With PBEsol ΔSCF on HSE06 geometries, we obtain for a Hf atom (bonded to 6 O at 1.98 to 2.28 Å; 3.4 Å from the defect's centre; 3.6 Å into the amorphous HfO2 from the SiO2/HfO2 interface nearest the channel's lower face) at an O vacancy (charge +2; 4.8 Å into the amorphous HfO2 from the SiO2/HfO2 interface nearest the channel's upper face) in a stack of HfO2 on Si(110) with an interfacial SiO2 layer (remark: atoms' shifts narrowly missed their lab check; one small model of the interface; includes a wider rearrangement of the stack; a final state kept from drawing electrons into an empty level; the frozen core made Hf's shifts 21% too large in test molecules) a core-level Hf 4f binding-energy shift (relative to the mean line inside the amorphous HfO2 without the defect) of 0.72 eV, an initial-state part of the Hf 4f shift (relative to the mean line inside the amorphous HfO2 without the defect) of 0.79 eV and a final-state (screening) part of the Hf 4f shift (relative to the mean line inside the amorphous HfO2 without the defect) of -0.07 eV.

With r²SCAN + T-matrix and Boltzmann transport, we obtain for a substitutional palladium impurity at the aluminum site in w-AlN (charge -3, no free-carrier scattering, averaged over directions) (remark: this method missed its lab check on dopants that give free carriers; the defect's scattering is probably a little low) a lattice thermal conductivity at 300 K (1e17 defects/cm³) of 342 W/(m K), a lattice thermal conductivity at 300 K (1e18 defects/cm³) of 325 W/(m K), a lattice thermal conductivity at 300 K (1e19 defects/cm³) of 241 W/(m K), a lattice thermal conductivity at 300 K (1e20 defects/cm³) of 91.9 W/(m K) and a lattice thermal conductivity at 300 K (1e21 defects/cm³) of 24.2 W/(m K).

Calculations on a defect pair of a substitutional carbon impurity at the aluminum site and a substitutional lanthanum impurity at the aluminum site in corundum (Al2O3) (charge +2, spin 1/2, about C1 symmetry, nucleus: O with 3 Al at 1.79 to 1.98 Å, 2.08 Å from the atom with the most spin) with r²SCAN on HSE06 geometries (remark: in a test radical the isotropic part was over 25% off the all-electron value) yield an isotropic ¹⁷O hyperfine coupling a of -97.3 MHz and an axial ¹⁷O hyperfine coupling b (A∥ = a + 2b) of -56.8 MHz.

With HSE06, we obtain for a defect pair of a substitutional aluminum impurity at the hafnium site and a substitutional nitrogen impurity at the oxygen site in ferroelectric orthorhombic HfO2 (charge -1, spin 1/2, on the O site with 3 Hf at a mean 2.10 Å, about C1 symmetry, nucleus: O with 4 Hf at 2.12 to 2.27 Å, 2.91 Å from the atom with the most spin) (remark: the electron may be partly the host's own) a principal ¹⁷O hyperfine value (smallest in size) of -2.83 MHz, a principal ¹⁷O hyperfine value (middle in size) of -2.86 MHz, a principal ¹⁷O hyperfine value (largest in size) of -12.1 MHz and a core-polarization part of the isotropic ¹⁷O hyperfine coupling of 2.29 MHz.

With r²SCAN ΔSCF on r²SCAN+rVV10 geometries, we obtain for a C atom (bonded to 3 H and C; one of 2 alike) of intact adsorbed iPrOH on Ru(0001)-(2×2) with 0.25 ML of O in hcp sites (coverage 0.99 per nm²) (remark: not checked against measurements) an initial-state part of the C 1s shift (relative to C bonded to 3 H and C in gaseous iPrOH, a mean over 2 such atoms, after adding the adsorbate-free surface's work function) of 1.13 eV.

With r²SCAN+rVV10 on r²SCAN geometries, we obtain for one impact of a neutral 50 eV Ar atom on rearranged amorphous SiO2 with F (incident at 30° from the normal, on a line that passes 1.22 Å from F at the top and 0.88 Å from O 3.1 Å below the top, slab at 0 K, at the moment of the greatest force on the projectile) (remark: not checked against measurements; one trajectory, not a mean; a learned potential made the glass) a potential energy (relative to the slab at rest and the projectile far away) of 21.29 eV.

With ωB97M-V/SMD//B3LYP-D4, we obtain for Si-O bond cleavage in Si(OH)3-OH by H3PO4 in aqueous solution (1 further explicit water, etchant at 1 mol/L, associative path) (remark: this method missed its lab check) a Gibbs energy of the reactant complex relative to the separated reactants (25 °C) of 10.5 kJ/mol, a Gibbs energy of the first intermediate relative to the separated reactants (adduct, 25 °C) of 54.3 kJ/mol, a Gibbs energy of the second transition state relative to the separated reactants (H transfer, 25 °C) of 56.3 kJ/mol, a Gibbs energy of the second intermediate relative to the separated reactants (adduct, 25 °C) of 32.4 kJ/mol, a Gibbs energy of the third transition state relative to the separated reactants (Si-O breaks, 25 °C) of 33.9 kJ/mol and a Gibbs energy of the product complex relative to the separated reactants (25 °C) of 9.7 kJ/mol.

With r²SCAN on r²SCAN+rVV10 geometries, we obtain for the reaction Al-O + H2 → Al-H + H-O of one molecule with one Al-O bond in glassy HfAl2O5 (at one 1.79 Å bond picked as typical, with the attacked Al bonded to 4 O, and the leaving O to 2 Al and 2 Hf at angles of 107°, 109° and 110° to the bond) (remark: barely checked against measurements; a learned potential made the glass; other bonds change too; probably about 0.2 eV too low, to judge by coupled cluster on molecules; the search is unsure in glasses with a metal; the attacked bond doesn't fully break) a transition-state energy (relative to the free gas and the empty glass) of 2.84 eV and an activation barrier (from the molecule's lowest state beside the bond) of 1.09 eV.

With r²SCAN on r²SCAN+rVV10 geometries, we obtain for an F atom (bonded to S; F-S 1.57 Å; one of 2 alike) of intact adsorbed SF4 on Ir(111) with a quarter monolayer of O adsorbed at fcc hollows in a (2×2) pattern (coverage 0.98 per nm²) (remark: at best metastable, as a reacted form is lower) a Bader charge of F (ground state) of -0.65 e, a Bader charge of F (with the core hole, counting its charge) of 0.01 e, an adsorbate's gain of Bader electrons with the core hole (which overstates the charge transfer) of 0.69 and a range of the initial-state F 1s shifts over the like atoms (highest less lowest) of 0.11 eV.

With r²SCAN+rVV10, we obtain for the band of the umbrella of GeH3 bonded to Si (mixed with the umbrella of GeH3 bonded to Ge; one mode per cell) at the reacting site after the step Ge2H6(g) → GeH3* + GeH3* (at two bonded surface atoms (bare Si and bare Ge)) on otherwise H-covered Si(110) (1.3 nm² cell) (remark: the product may have lower forms) a share of the named motion in the band of 68 %.

Calculations on the reaction MoCp2Cl2* + Al* → MoCp2Cl* + AlCl* on Mo(110) precovered with 14.3 Al per nm² (1.75 nm² cell) with optB88-vdW//rev-vdW-DF2 (remark: the same calculation in rev-vdW-DF2 missed its lab check on clean surfaces' barriers; the barrier may be too high, as the path starts above the reactants' lowest state; a lower path, on which other bonds change too, may exist) yield an activation barrier from the separately adsorbed reactants of 0.81 eV.

Calculations on the Ir(111)/w-Al0.86Sc0.14N(0001)/Ir(111) capacitor in short circuit (8 cation planes thick, ordered alloy with zigzag chains of the rarer cation, fcc Ir strained to fit the film, abrupt single-domain model) with r²SCAN+rVV10 (remark: not checked against measurements) yield a lower principal strain of the electrode to fit the film (positive if tensile) of 2.6 % and a higher principal strain of the electrode to fit the film (positive if tensile) of 2.9 %.